1. tetragonal GeO₂, Tc-for-Ge substitution, charge +1, spin 1, about C2h symmetry, nucleus: Tc with 6 O at 1.91 to 1.94 Å, part of the defect and with the most spin: r2SCAN on HSE06 geometries (remark: not checked against measurements; the ground state is unsure) ⁹⁹Tc nuclear quadrupole coupling constant (NQCC), eQV_zz/h 52.1 MHz
2. rutile TiO₂ (No. 136), Tc-for-Ti substitution, charge +1, spin 1, about C2 symmetry, nucleus: Tc with 6 O at 1.85 to 2.04 Å, part of the defect and with the most spin: r2SCAN on HSE06 geometries (remark: not checked against measurements) ⁹⁹Tc nuclear quadrupole coupling constant (NQCC), eQV_zz/h 27.5 MHz
3. cubic diamond (C), substitutional Tc, charge +1, spin 1, about Td symmetry, nucleus: Tc with 12 C at 1.84 to 2.58 Å, part of the defect and with the most spin: HSE06 (remark: not checked against measurements) ⁹⁹Tc nuclear quadrupole coupling constant (NQCC), eQV_zz/h 0.00 MHz
4. baddeleyite (ZrO₂), Tc-for-Zr substitution, charge +1, spin 1, about C1 symmetry, nucleus: Tc with 7 O at 1.92 to 2.17 Å, part of the defect and with the most spin: PBEsol on HSE06 geometries (remark: not checked against measurements) ⁹⁹Tc nuclear quadrupole coupling constant (NQCC), eQV_zz/h -26.6 MHz